Calculated properties

Task: estimate the Boltzmann equation in the hybrid HSE06 result for monoclinic LaCu2O4 in #15 (remark: without scattering by spins, k-mesh untested).
Answer: ratio of the best direction's lattice thermal conductivity to the worst's at 300 K by the Boltzmann equation in HSE06 1.34, lattice thermal conductivity in its worst direction at 300 K by the Boltzmann equation in HSE06 10.03 W/(m K) and mean lattice thermal conductivity in HSE06 at 300 K 11.4 W/(m K)